alpha-cristobalite SiO2 (101) surface, single silanol coverage 4.9 /nm², reaction O-H* + RuCp2 → O-Ru(C5H5)* + CpH (first ligand exchange), A = 1.63 nm² per surface cell by r²SCAN+rVV10 => TS distance between the H and C atoms that become bonded 1.13 angstrom, TS distance between the Ru and O atoms that become bonded 3.00 angstrom, transition-state interatomic distance of the O–H bond broken in the reaction 1.89 angstrom, length of the shortest of 5 scissile Ru–C bonds in the TS geometry 2.18 angstrom, length of the longest of 5 scissile Ru–C bonds in the TS geometry 2.43 angstrom, ν_i(TS), lower bound 188 cm^-1